DFT results

According to PBE (216 sites), NV⁻ in (−2, −2, −1)%-strained diamond with two germanium impurities in back positions has a zero-field splitting D of 2389 MHz and a dipolar part b of the ¹³C hyperfine tensor at C1 of 24.5 MHz. According to PBE (216 sites), ClV⁺ in 3C-SiC with back Sn+Sn+Sn at (+0.4, −2, −2)% strain has a zero-field splitting D of 891.0 MHz, a non-axial zero-field splitting parameter E of 42.7 MHz, a ¹³C isotropic hyperfine constant a at the C1 site of 58.7 MHz and a dipolar part b of the ¹³C hyperfine tensor at C1 of 18.8 MHz.